First-principles data

At the PBEsol level, CHf4N2S2 (space group P-3m1) (wavelength: 633, thickness: 10) shows a CIELAB yellow-blue coordinate b* of 11, a CIELAB chroma of 14, a fraction of incident solar radiation absorbed by a flat surface of 47 %, a daylight transmittance at a film thickness of 10 nm of 56 %, a width of the energy window where the principal components of Re ε differ in sign of 0.60 eV and a ΔR between polarizations at 633 nm of 23 points. At the r2SCAN level, C2O2RbZr3 (space group P63/mmc) (wavelength: 633, thickness: 10) shows a CIELAB yellow-blue coordinate b* of 22, a CIELAB chroma of 24, a fraction of incident solar radiation absorbed by a flat surface of 60 %, a daylight transmittance at a film thickness of 10 nm of 54 %, a width of the energy window where the principal components of Re ε differ in sign of 1.02 eV and a ΔR between polarizations at 633 nm of 15 points. At the PBEsol level, CaCu2Si (space group P63/mmc) (wavelength: 555, thickness: 10) shows a CIELAB yellow-blue coordinate b* of 5, a CIELAB chroma of 8, a fraction of incident solar radiation absorbed by a flat surface of 40 %, a daylight transmittance at a film thickness of 10 nm of 42 %, a width of the energy window where the principal components of Re ε differ in sign of 0.12 eV and a ΔR between polarizations at 555 nm of 9 points. According to r2SCAN, KPt2Si2 (space group P4/nmm) (wavelength: 633, thickness: 10) has a CIELAB yellow-blue coordinate b* of 11, a CIELAB chroma of 12, a fraction of incident solar radiation absorbed by a flat surface of 33 %, a daylight transmittance at a film thickness of 10 nm of 31 %, a width of the energy window where the principal components of Re ε differ in sign of 0.00 eV and a ΔR between polarizations at 633 nm of 1 points. According to PBEsol, Sr2CaCd2 (space group I4/mmm) (wavelength: 633, thickness: 10) has a CIELAB yellow-blue coordinate b* of 5, a CIELAB chroma of 12, a fraction of incident solar radiation absorbed by a flat surface of 34 %, a daylight transmittance at a film thickness of 10 nm of 54 %, a width of the energy window where the principal components of Re ε differ in sign of 0.00 eV and a ΔR between polarizations at 633 nm of 0 points. At the r2SCAN+rVV10 level, GaO2Pd (space group R-3m) (wavelength: 633, thickness: 10) shows a CIELAB yellow-blue coordinate b* of -4, a CIELAB chroma of 5, a fraction of incident solar radiation absorbed by a flat surface of 59 %, a daylight transmittance at a film thickness of 10 nm of 65 %, a width of the energy window where the principal components of Re ε differ in sign of 0.89 eV and a ΔR between polarizations at 633 nm of 11 points. According to r2SCAN, BaP2Pd2 (space group I4/mmm) (wavelength: 633, thickness: 10) has a CIELAB yellow-blue coordinate b* of 19, a CIELAB chroma of 19, a fraction of incident solar radiation absorbed by a flat surface of 47 %, a daylight transmittance at a film thickness of 10 nm of 56 %, a width of the energy window where the principal components of Re ε differ in sign of 0.00 eV and a ΔR between polarizations at 633 nm of 15 points. According to r2SCAN+rVV10, Nb2O7Sr3 (space group I4/mmm) (wavelength: 633, thickness: 10) has a CIELAB yellow-blue coordinate b* of 20, a CIELAB chroma of 47, a fraction of incident solar radiation absorbed by a flat surface of 47 %, a daylight transmittance at a film thickness of 10 nm of 93 %, a width of the energy window where the principal components of Re ε differ in sign of 0.58 eV and a ΔR between polarizations at 633 nm of 56 points. At the PBEsol level, Ba2BiSb2 (space group Immm) (wavelength: 1550, thickness: 10) shows a CIELAB yellow-blue coordinate b* of -2, a CIELAB chroma of 2, a fraction of incident solar radiation absorbed by a flat surface of 50 %, a daylight transmittance at a film thickness of 10 nm of 29 %, a width of the energy window where the principal components of Re ε differ in sign of 0.13 eV and a ΔR between polarizations at 1550 nm of 57 points. According to PBEsol, LiPd2Ti (space group Fm-3m) (wavelength: 633, thickness: 10) has a CIELAB yellow-blue coordinate b* of 6, a CIELAB chroma of 9, a fraction of incident solar radiation absorbed by a flat surface of 42 %, a daylight transmittance at a film thickness of 10 nm of 21 %, a width of the energy window where the principal components of Re ε differ in sign of 0.00 eV and a ΔR between polarizations at 633 nm of 0 points. At the r2SCAN+rVV10 level, BaMg2Sn2 (space group P4/nmm) (wavelength: 633, thickness: 10) shows a CIELAB yellow-blue coordinate b* of -7, a CIELAB chroma of 8, a fraction of incident solar radiation absorbed by a flat surface of 49 %, a daylight transmittance at a film thickness of 10 nm of 22 %, a width of the energy window where the principal components of Re ε differ in sign of 0.83 eV and a ΔR between polarizations at 633 nm of 14 points. According to PBEsol, BaNaP2Pt2 (space group P-6m2) (wavelength: 532, thickness: 10) has a CIELAB yellow-blue coordinate b* of 23, a CIELAB chroma of 25, a fraction of incident solar radiation absorbed by a flat surface of 45 %, a daylight transmittance at a film thickness of 10 nm of 53 %, a width of the energy window where the principal components of Re ε differ in sign of 0.49 eV and a ΔR between polarizations at 532 nm of 58 points. According to PBEsol, GaGePt (space group F-43m) (wavelength: 300, thickness: 10) has a CIELAB yellow-blue coordinate b* of 1, a CIELAB chroma of 4, a fraction of incident solar radiation absorbed by a flat surface of 35 %, a daylight transmittance at a film thickness of 10 nm of 26 %, a width of the energy window where the principal components of Re ε differ in sign of 0.00 eV and a ΔR between polarizations at 300 nm of 0 points. According to PBEsol, Fe2LuSi2 (space group I4/mmm) (wavelength: 633, thickness: 10) has a CIELAB yellow-blue coordinate b* of 0.00, a CIELAB chroma of 2, a fraction of incident solar radiation absorbed by a flat surface of 47 %, a daylight transmittance at a film thickness of 10 nm of 34 %, a width of the energy window where the principal components of Re ε differ in sign of 0.00 eV and a ΔR between polarizations at 633 nm of 25 points. According to PBEsol, GaLiZn (space group Imm2) (wavelength: 300, thickness: 10) has a CIELAB yellow-blue coordinate b* of 1, a CIELAB chroma of 1, a fraction of incident solar radiation absorbed by a flat surface of 27 %, a daylight transmittance at a film thickness of 10 nm of 16 %, a width of the energy window where the principal components of Re ε differ in sign of 0.00 eV and a ΔR between polarizations at 300 nm of 10 points. At the PBEsol level, GePt2 (space group I4/mmm) (wavelength: 800, thickness: 10) shows a CIELAB yellow-blue coordinate b* of 7, a CIELAB chroma of 7, a fraction of incident solar radiation absorbed by a flat surface of 36 %, a daylight transmittance at a film thickness of 10 nm of 30 %, a width of the energy window where the principal components of Re ε differ in sign of 0.00 eV and a ΔR between polarizations at 800 nm of 31 points. According to PBEsol, BNa2Pt2 (space group P4/mbm) (wavelength: 633, thickness: 10) has a CIELAB yellow-blue coordinate b* of -16, a CIELAB chroma of 16, a fraction of incident solar radiation absorbed by a flat surface of 59 %, a daylight transmittance at a film thickness of 10 nm of 54 %, a width of the energy window where the principal components of Re ε differ in sign of 0.38 eV and a ΔR between polarizations at 633 nm of 21 points. According to r2SCAN+rVV10, ClLa (space group P63/mmc) (wavelength: 633, thickness: 10) has a CIELAB yellow-blue coordinate b* of 12, a CIELAB chroma of 13, a fraction of incident solar radiation absorbed by a flat surface of 40 %, a daylight transmittance at a film thickness of 10 nm of 54 %, a width of the energy window where the principal components of Re ε differ in sign of 0.89 eV and a ΔR between polarizations at 633 nm of 52 points. At the PBEsol level, MgRhSi (space group Pnma) (wavelength: 633, thickness: 10) shows a CIELAB yellow-blue coordinate b* of 6, a CIELAB chroma of 8, a fraction of incident solar radiation absorbed by a flat surface of 43 %, a daylight transmittance at a film thickness of 10 nm of 32 %, a width of the energy window where the principal components of Re ε differ in sign of 0.00 eV and a ΔR between polarizations at 633 nm of 16 points. According to PBEsol, Ir6OsSc (space group Fm-3m) (wavelength: 633, thickness: 10) has a CIELAB yellow-blue coordinate b* of 4, a CIELAB chroma of 4, a fraction of incident solar radiation absorbed by a flat surface of 27 %, a daylight transmittance at a film thickness of 10 nm of 13 %, a width of the energy window where the principal components of Re ε differ in sign of 0.00 eV and a ΔR between polarizations at 633 nm of 0 points. According to r2SCAN, As3Ba2Cu3Na (space group P-62m) (wavelength: 1550, thickness: 10) has a CIELAB yellow-blue coordinate b* of 12, a CIELAB chroma of 18, a fraction of incident solar radiation absorbed by a flat surface of 61 %, a daylight transmittance at a film thickness of 10 nm of 34 %, a width of the energy window where the principal components of Re ε differ in sign of 0.46 eV and a ΔR between polarizations at 1550 nm of 46 points. According to PBEsol, SrPd2Si2 (space group P4/nmm) (wavelength: 633, thickness: 10) has a CIELAB yellow-blue coordinate b* of 15, a CIELAB chroma of 15, a fraction of incident solar radiation absorbed by a flat surface of 32 %, a daylight transmittance at a film thickness of 10 nm of 45 %, a width of the energy window where the principal components of Re ε differ in sign of 0.00 eV and a ΔR between polarizations at 633 nm of 2 points. At the r2SCAN level, BaBi2Mg (space group I4/mmm) (wavelength: 633, thickness: 10) shows a CIELAB yellow-blue coordinate b* of -13, a CIELAB chroma of 14, a fraction of incident solar radiation absorbed by a flat surface of 54 %, a luminous transmittance T_lum at a film thickness of 10 nm of 55 % and a width of the energy window where the principal components of Re ε differ in sign of 1.23 eV. At the r2SCAN+rVV10 level, Ba4Mg21Te5 (space group P321) (wavelength: 633, thickness: 10) shows a CIELAB yellow-blue coordinate b* of 11, a CIELAB chroma of 11, a fraction of incident solar radiation absorbed by a flat surface of 27 %, a daylight transmittance at a film thickness of 10 nm of 45 %, a width of the energy window where the principal components of Re ε differ in sign of 0.16 eV and a ΔR between polarizations at 633 nm of 7 points. At the PBEsol level, HgNb3S6 (space group P-6m2) (wavelength: 555, thickness: 200) shows a CIELAB yellow-blue coordinate b* of 0.00, a CIELAB chroma of 10, a fraction of incident solar radiation absorbed by a flat surface of 57 %, a daylight transmittance at a film thickness of 200 nm of 0.0 %, a width of the energy window where the principal components of Re ε differ in sign of 0.00 eV and a ΔR between polarizations at 555 nm of 5 points. At the r2SCAN level, B2CU (space group R-3m) (wavelength: 633, thickness: 10) shows a CIELAB yellow-blue coordinate b* of 3, a CIELAB chroma of 3, a fraction of incident solar radiation absorbed by a flat surface of 50 %, a daylight transmittance at a film thickness of 10 nm of 31 %, a width of the energy window where the principal components of Re ε differ in sign of 0.00 eV and a ΔR between polarizations at 633 nm of 9 points. At the PBEsol level, GaLi5Pd2 (space group P-4m2) (wavelength: 633, thickness: 10) shows a CIELAB yellow-blue coordinate b* of 10, a CIELAB chroma of 10, a fraction of incident solar radiation absorbed by a flat surface of 26 %, a daylight transmittance at a film thickness of 10 nm of 43 %, a width of the energy window where the principal components of Re ε differ in sign of 0.00 eV and a ΔR between polarizations at 633 nm of 1 points. According to PBEsol, Pd3Pt5P (space group Cmcm) (wavelength: 633, thickness: 10) has a CIELAB yellow-blue coordinate b* of 4, a CIELAB chroma of 4, a fraction of incident solar radiation absorbed by a flat surface of 29 %, a daylight transmittance at a film thickness of 10 nm of 21 %, a width of the energy window where the principal components of Re ε differ in sign of 0.00 eV and a ΔR between polarizations at 633 nm of 9 points. At the PBEsol level, AsPtS (space group P213) (wavelength: 633, thickness: 200) shows a CIELAB yellow-blue coordinate b* of -2, a CIELAB chroma of 7, a fraction of incident solar radiation absorbed by a flat surface of 52 %, a daylight transmittance at a film thickness of 200 nm of 0.0 %, a width of the energy window where the principal components of Re ε differ in sign of 0.00 eV and a ΔR between polarizations at 633 nm of 0 points. According to PBEsol, BaTl2Bi (space group Fm-3m) (wavelength: 300, thickness: 10) has a CIELAB yellow-blue coordinate b* of -3, a CIELAB chroma of 4, a fraction of incident solar radiation absorbed by a flat surface of 36 %, a daylight transmittance at a film thickness of 10 nm of 17 %, a width of the energy window where the principal components of Re ε differ in sign of 0.00 eV and a ΔR between polarizations at 300 nm of 0 points. According to PBE, AgS (space group Cmcm) (wavelength: 633, thickness: 10) has a CIELAB yellow-blue coordinate b* of -10, a CIELAB chroma of 11, a fraction of incident solar radiation absorbed by a flat surface of 65 %, a daylight transmittance at a film thickness of 10 nm of 73 %, a width of the energy window where the principal components of Re ε differ in sign of 0.75 eV and a ΔR between polarizations at 633 nm of 29 points. According to PBEsol, Lu2S4Y (space group C2/m) (wavelength: 633, thickness: 10) has a CIELAB yellow-blue coordinate b* of -15, a CIELAB chroma of 15, a fraction of incident solar radiation absorbed by a flat surface of 67 %, a daylight transmittance at a film thickness of 10 nm of 86 %, a width of the energy window where the principal components of Re ε differ in sign of 0.04 eV and a ΔR between polarizations at 633 nm of 6 points.